Calculated properties

Within DFT-HSE06, monoclinic (P21/c) ZrO2 with Nb on 12.5% of the cation sites and compensating vacancies on 3.12% of the cation sites (stress-free, one quasi-random Zr27Nb4O64 cell) is found to have an average clamped static dielectric constant of 20.7, a smallest principal value of ε_r^S (static) of 17.2, an intermediate principal low-frequency dielectric constant at constant strain, ionic plus electronic of 21.3 and a maximum principal value of the clamped static dielectric tensor (constant strain) of 23.7. a single Cu adatom on Ru(0001) with Ti in a quarter of its top layer was studied in r²SCAN+rVV10 (remark: this method missed its lab check on metal adatoms; the added element's arrangement is assumed), where its adsorption energy relative to the free atom (negative = bound) equals -3.863 eV. Bis(tert-butylimido)bis(dimethylamido)molybdenum adsorbed on clean W(110) (cell footprint 1.48 nm²) was studied in transition-state theory on optB88-vdW//r²SCAN+rVV10 (remark: not checked against measurements), where its Arrhenius E_des for intact molecular desorption at 250 °C equals 4.81 eV, its log10 of the rate constant for non-dissociative desorption in s⁻¹ at 150 °C equals -32.8, its log10 of the rate constant for non-dissociative desorption in s⁻¹ at 250 °C equals -21.8, its log10 of the rate constant for non-dissociative desorption in s⁻¹ at 350 °C equals -14.4 and its log10 of the rate constant for non-dissociative desorption in s⁻¹ at 450 °C equals -9.1. polar orthorhombic (Pca21) Hf0.5Zr0.5O2 with Ca on 6.25% of the cation sites and compensating vacancies on 3.12% of the O sites (stress-free, one quasi-random Hf15Zr15Ca2O62 cell, uniform polarization reversal through the tetragonal structure) was studied in DFT-r2SCAN (remark: not checked against measurements; the tetragonal structure is distorted), where its ferroelectric switching energy barrier equals 46.5 meV per formula unit, its total energy change on polarization reversal with the dopant configuration frozen equals 38.5 meV per formula unit and its spontaneous polarisation along c, taken as half the switched charge equals 42.2 μC cm⁻². the second intermediate in the aqueous cleavage of the Hf-O bond of Hf(OH)2F-OHf(OH)3 (a cluster model of HfO2) by H3PO4 (3 further explicit waters, etchant at 1 mol/L, a path on which the metal first binds the new group; at this point: with the bond whole and a new group other than water on the metal) was studied in ωB97M-V/SMD//B3LYP-D4, where its Hf-O Wiberg bond order (bond to the leaving group) equals 0.26, its intrinsic atomic orbital (IAO) charge on the Hf center equals 1.79 e and its IAO charge q(O) of the leaving atom equals -0.70 e. Within binary-encounter-Bethe (BEB) theory on Hartree-Fock orbitals with an ωB97M-V threshold, gaseous NbCl5(PH3) (name: pentachloro(phosphine)niobium) (remark: not checked against measurements; Hartree-Fock's electronic state may differ from DFT's) is found to have an electron-impact total ionization cross section (TICS) at 100 eV of 22.1 Å², an electron-impact total ionization cross section (TICS) at 200 eV of 17.2 Å², an electron-impact total ionization cross section (TICS) at 500 eV of 9.90 Å² and an electron-impact total ionization cross section (TICS) at 1000 eV of 5.95 Å². a neutral B atom interacting with a neutral Mn atom in vacuum (lowest state found, E(AB) − E(A) − E(B)) was studied in scalar-relativistic MP2 (remark: not checked against measurements; less sure, as one determinant describes the pair poorly; far from CCSD(T), as second order isn't enough), where its interaction energy at a separation of 1.5 Å equals -1.271 eV. Within PBE0-D3(BJ)//ωB97X-D3(BJ), dissociative ionization of gas-phase CrF5 by electron impact to give CrF4⁺ + F + 2e⁻ (remark: not checked against measurements) is found to have a thermodynamic threshold energy at 0 K of 13.17 eV.